When AlMn₃Ti₄ [P4/mmm, No. 123] is calculated with r2SCAN meta-GGA, the magnetic polarization J is 0.16 T and the spin polarization at the Fermi level is -49 %.
When the 193Ir nuclear gamma resonance (NGR) spectrum of Ir₃RhTa₄ [Pmmm, No. 47] is calculated with r2SCAN meta-GGA, the site-averaged isomer shift δIS (rel. to Ir metal) is 1.01 mm/s.
We ran r2SCAN meta-GGA on AlMnW [I4mm, No. 107] and found that its ρλ along the worst axis is 25.4 ×10⁻¹⁶ Ω m².
When C₆H₁₂FeN₈O₈ [P1̄, No. 2] is calculated with r2SCAN+rVV10, the electron effective mass for density of states calculations is 5.1 m_e, the Nc at room temperature is 2.9e+20 cm⁻³, the gap to the next-higher conduction band is 0.15 eV, the effective mass of holes is 2.9 m_e, the hole density-of-states effective mass is 6.5 m_e and the valence-band effective DOS at room temperature is 4.1e+20 cm⁻³.
When AlIn₂Zr₃ [P4/mmm, No. 123] is calculated with r2SCAN meta-GGA, the volume is 21 Å³ per atom.
We ran r2SCAN+U on O′3-type Co₂Na₃SbO₆ and found that its me* is 0.47 m_e.
We ran r2SCAN meta-GGA on Sn₂CuIr [P3̄m1, No. 164] and found that its plasma energy ħω_p is 6.60 eV, its RMS Fermi velocity is 8.72 ×10⁵ m/s, its electrical resistivity times electron MFP is 10.1 ×10⁻¹⁶ Ω m², its min. plasma freq. is 4.78 eV, its highest plasma frequency ωp in any direction is 7.34 eV and its ρλ product along the best axis is 8.15 ×10⁻¹⁶ Ω m².
When ZnH4C4O4 [C2] is calculated with r2SCAN meta-GGA, the mean Zn Bader volume is 11.1 Å^3, the mean H Bader volume is 6.6 Å^3, the mean C Bader volume is 6.7 Å^3 and the mean O Bader volume is 16.7 Å^3.